Computed values

Substitutional silver on the sodium site (Ag(Na)) in Na2Au (space group I4/mcm, #140) (1 in every 16 substituted) was studied in GGA-PBE, where its DOS within ~0.4 eV of EF equals 0.285 states/eV per atom.